First-principles data

1. Ruddlesden-Popper Ca3Ti2O7, (001) film at +2% biaxial strain, space group Cmc21, the ideal Ruddlesden-Popper cell's axes a ≤ b, single domain at 0 K and fixed strain: DFT (PBEsol) (remark: the same calculation in r2SCAN+rVV10 missed its lab check; the cell is polar, so this may be a frozen ferroelectric's response) lowest principal static permittivity 23.2, middle principal static permittivity 49.9, highest principal static permittivity 63.1
2. anatase-type TiO2, (112) film at +1% biaxial strain, space group C2/c, the ideal anatase cell's axes a ≤ b, single domain at 0 K and fixed strain: DFT (PBEsol) (remark: the same calculation in r2SCAN+rVV10 missed its lab check) lowest principal static permittivity 30.2, middle principal static permittivity 64.6, highest principal static permittivity 69.3
3. rutile TiO2 with 1 Mg for Ti and 1 interstitial Mg in 16 formula units, lowest arrangement found, stress-free, space group Cm, the ideal rutile cell's axes a ≤ b, single domain at 0 K and fixed strain: DFT (PBEsol) (remark: the same calculation in r2SCAN+rVV10 missed its lab check; the rutile cell can't hold a distortion that may lower it; undoped rutile TiO2 comes out much too soft) lowest principal static permittivity 53.0, middle principal static permittivity 78.9, highest principal static permittivity 89.6
4. perovskite LaScO3, (110) film at +2% biaxial strain, space group Pnma, pseudocubic axes a ≤ b, single domain at 0 K and fixed strain: DFT (PBEsol) (remark: not checked against measurements) lowest principal static permittivity 30.0, middle principal static permittivity 32.8, highest principal static permittivity 37.5
5. (111) SrTiO3/LaScO3 perovskite SL, 3 and 1 cation planes in turn, stress-free, space group P1, pseudocubic axes a ≤ b ≤ c, single domain at 0 K and fixed strain: DFT (PBEsol) (remark: the same calculation in r2SCAN+rVV10 missed its lab check; the cell is polar, so this may be a frozen ferroelectric's response; omits the quantum motion that keeps real SrTiO3 non-polar) lowest principal static permittivity 78.4, middle principal static permittivity 89.0, highest principal static permittivity 97.6
6. perovskite phase of NaTaO3, (001) film at -3% biaxial strain, space group Pna21, pseudocubic axes a ≤ b, single domain at 0 K and fixed strain: DFT-LDA (remark: the same calculation in r2SCAN+rVV10 missed its lab check; the cell is polar, so this may be a frozen ferroelectric's response; the soft mode is very sensitive to the pseudopotentials) lowest principal static permittivity 48.1, middle principal static permittivity 51.7, highest principal static permittivity 202
7. Zr-doped SrTiO3 perovskite (1 Zr replacing Ti per 4 f.u.), (110) film at 0% biaxial strain, space group P1, pseudocubic axes a ≤ b, single domain at 0 K and fixed strain: r2SCAN+rVV10 with PBEsol's Born charges and ε∞ (remark: this method missed its lab check; for one orientation of the dopants; the cell is polar, so this may be a frozen ferroelectric's response; omits the quantum motion that keeps real SrTiO3 non-polar) lowest principal static permittivity 53.7, middle principal static permittivity 81.9, highest principal static permittivity 107
8. Al-doped rutile TiO2 with 1 Al replacing Ti and 1 interstitial H per 8 formula units, lowest arrangement found, (001) film at 0% biaxial strain, space group P1, the ideal rutile cell's axes a ≤ b, single domain at 0 K and fixed strain: DFT-LDA (remark: the same calculation in r2SCAN+rVV10 missed its lab check; undoped rutile TiO2 comes out much too soft) lowest principal static permittivity 73.0, middle principal static permittivity 122, highest principal static permittivity 159